Calculated properties

formula & symmetry & case & method & remark & result & experimental value \\
\hline
RhRuTi$_2$ & Fm-3m & - & PBEsol & - & density of states within about 0.2 eV of the Fermi energy 0.913 states/eV per atom; Fermi-surface average of v$_F$ 3.294 10⁵ m/s; Drude ħω_p (rms average over x, y and z) 4.640 eV; direction-averaged ρλ 8.957 10⁻¹⁶ Ω m² & - \\
Pt$_7$PdSi$_4$ & I-42m & - & r2SCAN & - & density of states within about 0.4 eV of the Fermi energy 0.265 states/eV per atom; highest Γ-point phonon frequency of the simulation cell 431.6 1/cm; excess enthalpy over a mechanical mixture of I4/mmm Pt$_2$Si and I4/mmm Pd$_2$Si -5.819 meV/atom & - \\
Al$_3$Pd$_2$RhZr$_3$ & P-62m & - & SevenNet-0 (machine-learned potential) & doubtful: it relaxed to a cell whose proportions differ from the given one's by over 8% & bulk modulus 133 GPa & - \\
Pb$_3$S$_2$Br$_2$ & C2/m & - & PBEsol & - & bulk modulus 17 GPa & - \\
Ca$_5$As$_7$P & Cm & - & r2SCAN & doubtful & static dielectric constant κ 16.8 & - \\
SnTl$_2$ZnP$_4$ & I-42m & - & LDA & - & V/N 24.0 Å³/atom & - \\
YCaPS & R3m & - & rSCAN & doubtful: it includes the strain energy of another functional's geometry & formation energy -2.08 eV atom⁻¹ & - \\
θ-aluminum oxide & - & uniaxial ε_[010] = -1.5%, ε$_⊥$ = 0 & MS-B86bl & - & calculated E$_g$^dir 5.495 eV & unstrained Al2O3 (α, R-3c): band gap = 8.8 eV (direct) \\